Computed values

| crystal | symmetry | case | theory | calculated band gap [eV] |
|---|---|---|---|---|
| Hf2MnAu9 | P4/mmm | - | optB86b-vdW | 0.00 |
| Ti3GeO | Pm-3m | - | r²SCAN+rVV10 | 0.00 |
| SrIr2B2 | Fddd | (001) in-plane biaxial strain of +4.5% | DFT-r2SCAN | 0.00 |
| C6H6Te6 | P21/c | - | r²SCANh | 2.56 |